| formula | case | method | result |
|---|---|---|---|
| first transition state in the aqueous cleavage of the Ti-O bond of Ti(OH)3-OSi(OH)3 (a cluster model of a silicate of Ti) by HF | 3 further explicit waters, etchant at 1 mol/L, a path on which the metal first binds the new group; at this point: Ti-F forms | B3LYP-D4/C-PCM | Ti(central)–O(leaving) bond length 1.883 Å; unsigned wavenumber of the imaginary mode 157 cm-1; interatomic distance r(Ti-F) for the developing bond 2.408 Å; angle θ between the incipient bond and the bond to the leaving group (LG) 86 deg |
| intermediate species in Ti–O bond rupture via HCl attack on Ti(OH)F$_{2}$-OTi(OH)$_{3}$ (a molecular model of TiO$_{2}$) in aqueous medium | 3 further explicit waters, etchant at 1 mol/L, its parts already together, a path on which the metal first binds the new group; at this point: with the bond whole and a new group other than water on the metal | B3LYP-D4/C-PCM | Ti(central)–O(leaving) bond length 2.040 Å; Ti–Cl distance to the incoming group 2.364 Å; new bond–leaving group bond angle 165 deg |